[r2SCAN] V5Cr4Ru (P4/mmm): μ0M = 0.18 T, spin polarization P at the Fermi energy = -63 %
[r2SCAN] HfNbNi14 (P4/mmm): μ0M = 0.35 T, spin polarization P at the Fermi energy = -78 %
[r2SCAN] W2MoCr (P4/mmm): μ0M = 0.018 T, spin polarization P at the Fermi energy = -12 %
[r2SCAN] Y5Ge3S (P63/mcm): μ0M = 0.042 T, spin polarization P at the Fermi energy = 29 %
[r2SCAN] Ta4V9 (R-3m): μ0M = 0.060 T, spin polarization P at the Fermi energy = -17 %
[r2SCAN] Sc3MgC (C2/m): μ0M = 0.15 T, spin polarization P at the Fermi energy = 1 %
[r2SCAN] NaFeVSe3 (P21/m): μ0M = 0.17 T, spin polarization P at the Fermi energy = -45 %
[r2SCAN] Hf5Co4Rh (P4/mmm): μ0M = 0.33 T, spin polarization P at the Fermi energy = 49 %
[r²SCAN+rVV10] Tl2AgCrS4 (C2/c): μ0M = 0.059 T, spin polarization P at the Fermi energy = 100 %
[r2SCAN] Ni7Zn3 (C2/m): μ0M = 0.26 T, spin polarization P at the Fermi energy = -41 %
[r²SCAN+U] Cs2UF6 (P-3m1): μ0M = 0.12 T
[r²SCAN+U] CsKPuBr6 (Cc): μ0M = 0.14 T
[r²SCAN+U] manganese(II) chromate (MnCrO4) (Cmcm): μ0M = 0.77 T; vs measured: Mn0.5Cr0.5O2 (alloy, orthorhombically distorted rutile, CaCl2 type, Pnnm): saturation moment per atom = 0.107 μB
[r²SCAN+rVV10] Np2O2IBr (P4mm): μ0M = 0.68 T
[r²SCAN+rVV10] C28H16N10NiS4 (I-4): μ0M = 0.035 T
[r2SCAN] Rb2Pu(BO3)2 (R-3m): μ0M = 0.28 T